Computed values

Q: What does r²SCAN give for orthorhombic C1 N3 Ta2 V2 (space group Pmm2, no. 25)?
A: The electron-phonon interaction constant lambda is 0.444 and the conduction-electron mean free path at room temperature is 4.408 nm.

Q: What does PBEsol give for orthorhombic Mo1 P3 Sn1 Ta3 (space group Amm2, no. 38) (lattice parameters set to Ta3MoAsP3 values)?
A: The electron-phonon interaction constant lambda is 0.343 and the conduction-electron mean free path at room temperature is 4.569 nm.

Task: estimate the PBEsol result for orthorhombic C4 Nb1 Ti3 (space group Cmmm, no. 65).
Answer: electron-phonon interaction constant lambda 0.399 and conduction-electron mean free path at room temperature 8.564 nm

Task: estimate the r²SCAN result for orthorhombic Ga1 Pt1 Sc1 Y1 (space group Amm2, no. 38).
Answer: electron-phonon interaction constant lambda 0.781 and conduction-electron mean free path at room temperature 2.238 nm

Task: estimate the r²SCAN result for ZrMoN2 (space group Amm2) (remark: doubtful).
Answer: electron-phonon interaction constant lambda 0.208 and conduction-electron mean free path at room temperature 8.152 nm

Q: What does PBEsol give for orthorhombic Ag2 In1 (space group Cmcm, no. 63)?
A: The electron-phonon interaction constant lambda is 0.296 and the conduction-electron mean free path at room temperature is 17.93 nm.

Task: estimate the PBEsol result for cubic Mo1 W4 Zr1 (space group F-43m, no. 216) (remark: doubtful).
Answer: electron-phonon interaction constant lambda 1.493 and conduction-electron mean free path at room temperature 1.323 nm

Q: What does r²SCAN give for orthorhombic Al5 Mo1 Nb1 Pt1 (space group Pmm2, no. 25)?
A: The electron-phonon interaction constant lambda is 0.366 and the conduction-electron mean free path at room temperature is 5.559 nm.

Q: What does r²SCAN give for orthorhombic Mo5 Nb1 (space group Cmmm, no. 65)?
A: The electron-phonon interaction constant lambda is 0.315 and the conduction-electron mean free path at room temperature is 14.99 nm.

Task: estimate the PBEsol result for cubic Ag3 Ga1 (space group Pm-3m, no. 221).
Answer: electron-phonon interaction constant lambda 0.461 and conduction-electron mean free path at room temperature 10.88 nm

Task: estimate the PBEsol result for cubic Mg1 Pd1 Pt1 Sn1 (space group F-43m, no. 216) (lattice parameters set to MgPtPdAl values).
Answer: electron-phonon interaction constant lambda 0.469 and conduction-electron mean free path at room temperature 13.54 nm

Task: estimate the PBEsol result for Heusler NbRu2Ga (lattice parameters set to NbRu2Al values) (remark: doubtful).
Answer: electron-phonon interaction constant lambda 0.076 and conduction-electron mean free path at room temperature 30.19 nm

Q: What does r²SCAN give for IrAl2 (space group Fm-3m)?
A: The electron-phonon interaction constant lambda is 0.470 and the conduction-electron mean free path at room temperature is 11.69 nm.

Q: What does PBEsol give for Pd (space group Fm-3m) (+3.6% uniaxial strain along [110], other dimensions held)?
A: The electron-phonon interaction constant lambda is 0.363 and the conduction-electron mean free path at room temperature is 6.922 nm.

Task: estimate the r²SCAN result for cubic Co1 Nb3 (space group Pm-3n, no. 223).
Answer: electron-phonon interaction constant lambda 0.365 and conduction-electron mean free path at room temperature 5.408 nm

Q: What does r²SCAN give for orthorhombic Al1 Hf1 Ta1 (space group Ima2, no. 46) (lattice parameters set to HfTaGa values)?
A: The electron-phonon interaction constant lambda is 0.387 and the conduction-electron mean free path at room temperature is 5.855 nm.

Task: estimate the PBEsol result for orthorhombic Cu3 Ni1 (space group Pmmm, no. 47).
Answer: electron-phonon interaction constant lambda 0.091 and conduction-electron mean free path at room temperature 31.58 nm

Task: estimate the PBEsol result for tetragonal C2 Y1 Zr1 (space group P4/mmm, no. 123) (remark: doubtful).
Answer: electron-phonon interaction constant lambda 0.449

Task: estimate the PBEsol result for orthorhombic B4 Ti3 (space group Immm, no. 71).
Answer: electron-phonon interaction constant lambda 0.206 and conduction-electron mean free path at room temperature 12.13 nm

Q: What does r²SCAN give for cubic Al1 N1 Y3 (space group Pm-3m, no. 221)?
A: The electron-phonon interaction constant lambda is 0.222 and the conduction-electron mean free path at room temperature is 9.155 nm.

Q: What does r²SCAN give for orthorhombic Mo2 Nb1 Ta3 W2 (space group Pmm2, no. 25)?
A: The electron-phonon interaction constant lambda is 0.299 and the conduction-electron mean free path at room temperature is 13.60 nm.

Task: estimate the r²SCAN result for orthorhombic Ge1 Pd2 Y2 (space group Immm, no. 71).
Answer: electron-phonon interaction constant lambda 0.600 and conduction-electron mean free path at room temperature 3.693 nm

Q: What does r²SCAN give for orthorhombic Hf1 N2 W2 (space group Immm, no. 71)?
A: The electron-phonon interaction constant lambda is 0.589 and the conduction-electron mean free path at room temperature is 4.899 nm.

Q: What does r²SCAN give for orthorhombic Ga2 La1 Y1 (space group Amm2, no. 38)?
A: The electron-phonon interaction constant lambda is 0.398 and the conduction-electron mean free path at room temperature is 3.628 nm.

Q: What does PBEsol give for cubic Al4 Sc1 Zr1 (space group F-43m, no. 216) (lattice parameters set to ScZrGa4 values)?
A: The electron-phonon interaction constant lambda is 0.104 and the conduction-electron mean free path at room temperature is 15.99 nm.

Q: What does r²SCAN give for MgHf2Pt2 (space group Immm)?
A: The electron-phonon interaction constant lambda is 0.593 and the conduction-electron mean free path at room temperature is 4.968 nm.

Q: What does PBEsol give for orthorhombic Mo2 Nb1 (space group Cmmm, no. 65) (lattice parameters set to WMo2 values)?
A: The electron-phonon interaction constant lambda is 0.280 and the conduction-electron mean free path at room temperature is 17.53 nm.

Q: What does PBEsol give for cubic Pt1 Sn1 Zn1 (space group F-43m, no. 216) (lattice parameters set to MgPtSn values)?
A: The electron-phonon interaction constant lambda is 0.508 and the conduction-electron mean free path at room temperature is 9.513 nm.

Q: What does r²SCAN give for TaTiMo2 (space group Cmmm)?
A: The electron-phonon interaction constant lambda is 0.821 and the conduction-electron mean free path at room temperature is 3.776 nm.

Q: What does PBEsol give for orthorhombic Ge1 Pt2 Si1 (space group Pmn2_1, no. 31)?
A: The electron-phonon interaction constant lambda is 0.405 and the conduction-electron mean free path at room temperature is 7.925 nm.

Q: What does PBEsol give for monoclinic Au1 Sn1 (space group P2_1/m, no. 11)?
A: The electron-phonon interaction constant lambda is 0.670 and the conduction-electron mean free path at room temperature is 7.910 nm.

Q: What does r²SCAN give for orthorhombic C1 N1 Ta1 Ti1 (space group Imm2, no. 44)?
A: The electron-phonon interaction constant lambda is 0.982 and the conduction-electron mean free path at room temperature is 2.003 nm.